Formula	Space group	Case	Method	Remark	Result
NbZn2Al	No. 131	(111) facet	RPA, on RPBE's structures	-	adsorption energy of CO in the random phase approximation -2.06 eV
Mg2Ta2Mo3N8	No. 36	(001) facet	GGA-PBEsol	may be polar	surface energy σ 2.6 J/m^2
NaCeZr2N4	R-3m	-	GGA-PBEsol	the magnetic order is undecided	net magnetic moment μ 0.1 μ_B/atom
ScNi	No. 221	(111) facet, NM calculation	r2SCAN meta-GGA	-	surface energy σ 1.7 J/m^2
TaNb	P42/mmc	-	r2SCAN meta-GGA	-	net magnetic moment μ 0.0 μ_B/atom
MgIn14TcO24	No. 1	-	HSE06 hybrid DFT	-	calculated electronic band gap 2.2 eV
K2NiO3	No. 62	-	r2SCAN+U	-	net magnetic moment μ 0.0 μ_B/atom
hexagonal pentatitanium trisilicide	-	(11-22) facet	r2SCAN meta-GGA	-	surface energy σ 2.2 J/m^2
Ag4MgAl3O8	No. 166	(10-11) facet, slab: large	BEEF-vdW, on RPBE's structures	-	E_ads(O) from BEEF-vdW 3.01 eV; BEEF-vdW adsorption energy of OOH 4.18 eV; BEEF-vdW adsorption energy difference E_ads(O) − E_ads(OOH) -1.17 eV
HfW4N8	P2/m	-	r2SCAN meta-GGA	-	volumetric mass density 12.54 g cm⁻³; cohesive energy per atom 6.65 eV/atom; DOS(EF) 0.005 per eV per atom
Hf4Sn2N3	No. 12	-	r2SCAN meta-GGA	-	volumetric mass density 11.76 g cm⁻³; cohesive energy per atom 6.42 eV/atom; DOS(EF) 0.349 per eV per atom
CaLa4O6	No. 12	-	r2SCAN meta-GGA	-	enthalpy of formation -3.2 eV/atom